DFT results

At the LAK on r2SCAN geometries level, an In atom (with a share of the trapped electrons; neighbours O at 2.11, 2.12, 2.17 and 2.19 Å; nearest metal Ga at 2.91 Å; 2.16 Å from the defect) at an O vacancy (charge 0; the missing O was bonded to 2 In and 1 Ga; nearest metals Ga at 1.6 Å, In at 2.2 Å, In at 2.6 Å, Ga at 3.0 Å and In at 3.6 Å) in amorphous oxide of In and Ga in the atomic ratio 3:1 (remark: such values missed their lab check, which had only other elements; a learned potential made the glass) shows a ¹¹⁵In quadrupole coupling C_Q (eQV_zz/h) of -147 MHz and a η (EFG) of 0.82.

According to rev-vdW-DF2, boron-assisted abstraction MoF₆* + B* → MoF₅* + BF* on Mo(110) precovered with 23.2 B per nm² (surface cell area 1.12 nm²) (remark: this method missed its lab check on clean surfaces' barriers; a ligand has nearly left the adsorbed molecule; only an estimate, as no saddle converged; the top lies below the separated reactants or products) has an E_TS − E(separately adsorbed products) of 1.95 eV.

At the rev-vdW-DF2 level, PF3 adsorbed on Si-terminated Mo3Si(110) (remark: this method missed its lab check on binding energies) shows a ΔG of adsorption at 200 °C and a pressure of 10 Pa, harmonic adsorbate model of -0.16 eV, a ΔG of adsorption at 300 °C and a pressure of 10 Pa, harmonic adsorbate model of 0.08 eV and a ΔG of adsorption at 400 °C and a pressure of 10 Pa, harmonic adsorbate model of 0.33 eV.

According to PBE0-D3(BJ)//ωB97X-D3(BJ), the gas-phase ion-pair formation e⁻ + Mo(CO)(CNMe) → Mo(CNMe)⁻ + CO⁺ + e⁻ (CNMe: methyl isocyanide) (remark: not checked against measurements; a ground state's spin is unsure) has a thermochemical threshold E_th(0 K) of 14.97 eV.